Within DFT (r2SCAN), Sr3Ag9Zn2 [Immm] is found to have an Ag 4d orbital occupancy per atom of 9.9, a DOS-weighted average of E − E_F over occupied Ag 4d states of -4.96 eV, a Zn 3d orbital occupancy per atom of 10 and a DOS-weighted average of E − E_F over occupied Zn 3d states of -7.61 eV.
Rb3WF6 [P4/mnc] was studied in hybrid DFT (HSE06), where its theoretical lowest direct bandgap equals 2.55 eV.
Ni2BeSi2 [P-3m1] was studied in DFT (r2SCAN), where its ratio of absorption cross-section to particle volume for a small sphere suspended in water at wavelengths of 400 to 700 nm equals 12 μm²/μm³ and its ratio of absorption cross-section to particle volume for a small sphere suspended in water at wavelengths of 700 to 1350 nm equals 9.6 μm²/μm³.
SrMgSb2 [P4/nmm] was studied in r2SCAN+rVV10, where its L* (CIELAB colour) equals 55, its redness (a*) equals 1, its colour coordinate b* equals -15 and its C*_ab equals 15.
NbFeAs [F-43m] was studied in DFT (r2SCAN), where its enthalpy of formation equals -0.45 eV per atom.
Within r2SCAN+SOC, Na3ScSb2Te6 [C2/m] is found to have a spin splitting ΔE_VB of 0.00 meV, a coefficient α of the SOC-induced valence-band spin splitting of 0.00 eV Å, a conduction-band spin splitting Δ_c of 0.00 meV and a SOC-induced spin-splitting parameter α (conduction band) of 0.00 eV Å.
LaRhGa2 [Cmmm] was studied in DFT (r2SCAN), where its ħω_p equals 4.31 eV, its root-mean-square Fermi velocity equals 4.69 ×10⁵ m/s, its ρλ equals 13.3 ×10⁻¹⁶ Ω m², its smallest principal plasma frequency equals 2.96 eV, its maximum plasma energy ħω_p equals 5.09 eV and its product of bulk resistivity and mean free path (ρ_0λ) along the optimal axis equals 9.77 ×10⁻¹⁶ Ω m².
BaSr2IrO6 [P21/c] was studied in DFT (r2SCAN), where its d_NN(Ir–O) equals 1.93 Å, its d_NN(Sr–O) equals 2.48 Å and its d_NN(Ba–O) equals 2.52 Å.